We ran r2SCAN meta-GGA on the barium strontium magnesium telluride BaSr₂MgTe₄ (Cmmm, #65) (P2/m chemical order, 62% hetero-pairs) and found that its V/N is 36 Å^3/atom.
When Al₃GaInY₂Sb₇ (Cm, #8) is calculated with GGA-PBEsol, the calculated bandgap energy is 0.0 eV.
When Al2SSe2 (Cc) (+1% uniaxial strain along [001], other dimensions held) is calculated with GLLB-SC, the harmonic average of the effective mass of holes over crystal directions is 1.836 mₑ.
When the tungsten molybdenum rhenium selenide W₂MoReSe₈ (Imm2, #44) (+3% equibiaxial strain in (010)) is calculated with vdW-DF3-opt1, the calculated bandgap energy is 0.0 eV.